## FePd2Se2 (#72)
PBEsol+DMFT results
long-time d-shell moment in the paramagnet (maximum over sites): 0.599 μ_B
largest equal-time local magnetic moment of any d shell: 1.885 μ_B
quasiparticle mass renormalisation: 1.649

## CrWN2 (#160), (11-20)-oriented surface, thickness t = 4.3 Å
PBEsol+DMFT results
remark: not the ground state
long-time d-shell moment in the paramagnet (maximum over sites): 4.032 μ_B
largest equal-time local magnetic moment of any d shell: 4.164 μ_B

## ZrFeSb (#186), (10-10)-oriented surface, thickness t = 11.2 Å
PBEsol+DMFT results
long-time d-shell moment in the paramagnet (maximum over sites): 2.639 μ_B
largest equal-time local magnetic moment of any d shell: 2.774 μ_B

## Z phase (NbCrN), neutral Nb vacancy, 24-atom simulation cell
PBEsol+DMFT results
long-time d-shell moment in the paramagnet (maximum over sites): 0.319 μ_B
largest equal-time local magnetic moment of any d shell: 2.012 μ_B

## full-Heusler Co2MnGa, Mg on the Mn site, 1 out of 8
PBEsol+DMFT results
long-time d-shell moment in the paramagnet (maximum over sites): 3.307 μ_B
largest equal-time local magnetic moment of any d shell: 3.519 μ_B

## MnFe6Al5, (010) film, approximately 12 Å thick, {110} in cubic notation
PBEsol+DMFT results
long-time d-shell moment in the paramagnet (maximum over sites): 2.206 μ_B
largest equal-time local magnetic moment of any d shell: 2.742 μ_B

## 3C-SiC (F-43m), V substituting for Si, 12.5% V
PBEsol+DMFT results
long-time d-shell moment in the paramagnet (maximum over sites): 0.921 μ_B
largest equal-time local magnetic moment of any d shell: 1.836 μ_B

## Hf2CrN3 (#71), (001)-oriented surface, thickness t = 9.2 Å
PBEsol+DMFT results
long-time d-shell moment in the paramagnet (maximum over sites): 2.738 μ_B
largest equal-time local magnetic moment of any d shell: 3.053 μ_B

## Fe2Co3, (0001) film, ~10 Å slab cut parallel to {111} of the cubic parent structure, with Ru occupying the outermost Fe sites
PBEsol+DMFT results
long-time d-shell moment in the paramagnet (maximum over sites): 0.520 μ_B
largest equal-time local magnetic moment of any d shell: 1.590 μ_B
quasiparticle mass renormalisation: 1.671

## Zn2AlTe4 (#111), Ni on the Zn site, 1 out of 8
PBEsol+DMFT results
long-time d-shell moment in the paramagnet (maximum over sites): 0.254 μ_B
largest equal-time local magnetic moment of any d shell: 1.030 μ_B

## Ti6N2O (#162), (10-10)-oriented surface, thickness t = 4.5 Å
PBEsol+DMFT results
long-time d-shell moment in the paramagnet (maximum over sites): 0.171 μ_B
largest equal-time local magnetic moment of any d shell: 1.559 μ_B
quasiparticle mass renormalisation: 1.237

## rhombohedral Ni3Se2, (0001)-oriented surface, thickness t = 19.0 Å
PBEsol+DMFT results
long-time d-shell moment in the paramagnet (maximum over sites): 0.257 μ_B
largest equal-time local magnetic moment of any d shell: 1.052 μ_B
quasiparticle mass renormalisation: 1.748